Simulation summary

When HCOO on Mo(110) precovered with 1.7 ethylbenzene molecules per nm² (1.75 nm² cell, PhEt: ethylbenzene) is calculated with RPBE//rev-vdW-DF2 (remark: the same calculation in rev-vdW-DF2 missed its lab check on clean surfaces; the search may have missed a lower arrangement of the layer; the clean surface's cell may differ in width), the ΔΔE_ads vs. clean surface (positive = weaker binding) is 0.11 eV.